Computed values

Task: estimate the DFT-r2SCAN result for calcium on the aluminum sublattice at a threading screw dislocation with b = [0001] in aluminium nitride (AlN) [P63mc, no. 186] (screw dislocation, b = [0001], line parallel to b, lowest-energy core configuration found, 1 defect per 10.0 Å of dislocation length).
Answer: nearest-neighbor distance of Ca at the dislocation core, charge state -1 2.42 Å, Löwdin charge on Ca at the dislocation core in charge state -1 1.83 e, distance from the dislocation core center to the most stable site, q = -1 1.7 Å and ΔV/V (Voronoi) of its most favorable site in the clean core (q = -1) 18.8 %